Computed values

Q: What does AM05 give for tetragonal Ag3Mg2Ba in P4/mmm (remark: doubtful)?
A: The mean density of states in a window of roughly ±0.2 eV centred on EF is 0.437 states/eV per atom.

Task: estimate the HISS+SOC result for cubic Al2Pd in Fm-3m (at 16 GPa).
Answer: mean density of states in a window of roughly ±0.2 eV centred on EF 0.295 states/eV per atom and average electron speed at the Fermi level 13.23 10⁵ m/s

Q: What does r2SCAN give for Co2ZrSi2 in I4/mmm (-2% uniaxial strain along [100])?
A: The mean density of states in a window of roughly ±0.2 eV centred on EF is 0.424 states/eV per atom, the strain energy per atom is 4.640 meV per atom and the σ (uniaxial, tension positive) is -5.613 GPa.

Q: What does revTPSS give for Ta3Cr5 in Cmmm (+3% uniaxial strain along [010], other dimensions held)?
A: The mean density of states in a window of roughly ±0.2 eV centred on EF is 0.736 states/eV per atom.

Q: What does LDA give for La2Au6Tl in P-3m1?
A: The mean density of states in a window of roughly ±0.2 eV centred on EF is 0.437 states/eV per atom.

Q: What does PBEsol give for Ti2Cu3Ni in Cmmm?
A: The mean density of states in a window of roughly ±0.2 eV centred on EF is 1.143 states/eV per atom, the shear modulus (VRH average) is 32.32 GPa, the Hill-averaged Young's modulus is 90.46 GPa, the isotropic Poisson ratio (VRH) is 0.400, the speed of sound (longitudinal, polycrystalline) is 5.067 km/s and the vt (polycrystal) is 2.073 km/s.

Q: What does LDA give for trigonal Ni2Pd in P-3m1?
A: The mean density of states in a window of roughly ±0.2 eV centred on EF is 1.737 states/eV per atom, the average electron speed at the Fermi level is 2.504 10⁵ m/s, the near-EF spin polarization is -75.50 %, the largest atomic spin magnetic moment is 0.724 μ_B and the μ_orb of the most magnetic element is 0.068 μ_B.

Q: What does r2SCAN give for BaIrRh2In4 in R-3m (+3% biaxial strain in the (11-20) plane)?
A: The mean density of states in a window of roughly ±0.2 eV centred on EF is 0.540 states/eV per atom, the strain energy per atom is 15.72 meV per atom and the mean biaxial stress (tension positive) is 3.422 GPa.

Task: estimate the PBEsol result for tetragonal SnInMgSb in P4mm (on the lattice of MgInSnBi) (remark: doubtful).
Answer: mean density of states in a window of roughly ±0.2 eV centred on EF 0.413 states/eV per atom

Task: estimate the PBEsol result for rhombohedral Co2La2Ge in R-3m.
Answer: mean density of states in a window of roughly ±0.2 eV centred on EF 1.137 states/eV per atom

Q: What does PBEsol+SOC give for UAuC2 in P4/nmm?
A: The mean density of states in a window of roughly ±0.2 eV centred on EF is 1.196 states/eV per atom, the largest atomic spin magnetic moment is 1.008 μ_B and the maximum magnitude of the site-projected orbital moment is 1.519 μ_B.

Task: estimate the HSE06 result for monoclinic CuAgCo6 in C2/m (remark: doubtful: the cell isn't fully relaxed).
Answer: mean density of states in a window of roughly ±0.2 eV centred on EF 0.230 states/eV per atom, near-EF spin polarization -3.02 % and largest atomic spin magnetic moment 2.257 μ_B

Task: estimate the r2SCAN result for Ca2SrCuO4 in Cmmm.
Answer: mean density of states in a window of roughly ±0.2 eV centred on EF 0.089 states/eV per atom

Task: estimate the TPSS result for trigonal In2AgAu in P3m1.
Answer: mean density of states in a window of roughly ±0.2 eV centred on EF 0.410 states/eV per atom

Task: estimate the r2SCAN+D3(BJ) result for 2H-tantalum(IV) selenide (-3% uniaxial strain along [11-20]).
Answer: mean density of states in a window of roughly ±0.2 eV centred on EF 0.760 states/eV per atom, strain energy per atom 9.846 meV per atom and σ (uniaxial, tension positive) -4.974 GPa

Task: estimate the PBEsol result for orthorhombic YGe3 in Cmcm (+1% biaxial strain in the (100) plane).
Answer: mean density of states in a window of roughly ±0.2 eV centred on EF 0.318 states/eV per atom, strain energy per atom 1.892 meV per atom and mean biaxial stress (tension positive) 1.503 GPa

Q: What does PBEsol give for rhombohedral IrMgF6 in R-3?
A: The mean density of states in a window of roughly ±0.2 eV centred on EF is 0.896 states/eV per atom, the near-EF spin polarization is -97.56 %, the shear modulus (VRH average) is 24.83 GPa, the Hill-averaged Young's modulus is 55.45 GPa, the elastic modulus C11 is 48.83 GPa and the elastic modulus C12 is -7.79 GPa.

Task: estimate the r2SCAN result for Ce2O2Te in I4/mmm.
Answer: mean density of states in a window of roughly ±0.2 eV centred on EF 0.760 states/eV per atom, near-EF spin polarization 100 % and largest atomic spin magnetic moment 0.951 μ_B

Task: estimate the r2SCAN result for rhombohedral GaAl4Zn3 in R-3m (+1.2% shear strain between [1-100] and [11-20]).
Answer: mean density of states in a window of roughly ±0.2 eV centred on EF 0.330 states/eV per atom, strain energy per atom 0.111 meV per atom and σ_shear 0.226 GPa

Q: What does HSE06 give for orthorhombic Zr2TiC2 in Immm?
A: The mean density of states in a window of roughly ±0.2 eV centred on EF is 0.392 states/eV per atom.

Q: What does LDA give for tetragonal Au5Zr3 in P4/mmm?
A: The mean density of states in a window of roughly ±0.2 eV centred on EF is 0.658 states/eV per atom.

Task: estimate the r2SCAN result for Rh4Ni5 in I4/mmm.
Answer: mean density of states in a window of roughly ±0.2 eV centred on EF 0.949 states/eV per atom, near-EF spin polarization -27.62 % and largest atomic spin magnetic moment 0.876 μ_B

Q: What does mBEEF give for wurtzite manganese monosulfide (at 6 GPa) (remark: not the ground state)?
A: The mean density of states in a window of roughly ±0.2 eV centred on EF is 0.475 states/eV per atom, the average electron speed at the Fermi level is 2.308 10⁵ m/s, the near-EF spin polarization is -7.71 % and the largest atomic spin magnetic moment is 0.829 μ_B.
Experimentally, MnS (wurtzite, P63mc) at ambient pressure has an ordered moment of 5 μB (for Mn).

Q: What does PBEsol give for tetragonal PbSnCu5 in P4/mmm?
A: The mean density of states in a window of roughly ±0.2 eV centred on EF is 0.319 states/eV per atom.